Simulation summary

Within DFT-PBEsol, a neutral nickel vacancy in NiCu$_3$ (#123) (32 atoms/cell) is found to have an average DOS within approximately ±0.4 eV of the Fermi level of 0.686 states/eV per atom, a spin polarization near the Fermi level of -6.27 %, a net μ$_{spin}$ per cell of 0.577 μB and a largest on-site spin moment of 0.195 μB.
CeZn2Al2 (I4/mmm) was studied in DFT-HSE06, where its average DOS within approximately ±0.4 eV of the Fermi level equals 0.239 states/eV per atom, its spin polarization near the Fermi level equals -0.43 % and its largest on-site spin moment equals 0.985 μB.
A neutral nickel vacancy (site 2 of 2) in FeCoNiB$_3$ (#8) (36 atoms/cell) was studied in DFT-r2SCAN, where its average DOS within approximately ±0.4 eV of the Fermi level equals 0.384 states/eV per atom, its spin polarization near the Fermi level equals -8.17 %, its net μ$_{spin}$ per cell equals 9.935 μB and its largest on-site spin moment equals 1.789 μB.
Mg$_3$TaIr$_4$ (#123) was studied in OFR2, where its average DOS within approximately ±0.4 eV of the Fermi level equals 0.249 states/eV per atom.
Neutral boron in an interstitial position in AuNiSb (#216) (24 atoms/cell) was studied in DFT-r2SCAN, where its average DOS within approximately ±0.4 eV of the Fermi level equals 0.456 states/eV per atom.
Within DFT (LDA), palladium-site molybdenum (site 1 of 2) in D022 TaPd$_3$ (#139) (on 1 of 27 sublattice sites) is found to have an average DOS within approximately ±0.4 eV of the Fermi level of 0.492 states/eV per atom.
Nb$_2$Mo$_2$Co$_3$ (#156) was studied in DFT-PBEsol (remark: doubtful), where its average DOS within approximately ±0.4 eV of the Fermi level equals 1.024 states/eV per atom and its alloy formation enthalpy from the P6/mmm parent compounds Mo$_4$Co$_3$ and Nb$_4$Co$_3$ equals -19.33 meV atom⁻¹.
Within DFT-r2SCAN, yttrium-site lanthanum in YZrZn$_2$ (#225) (on 1 of 8 sublattice sites) is found to have an average DOS within approximately ±0.4 eV of the Fermi level of 0.850 states/eV per atom.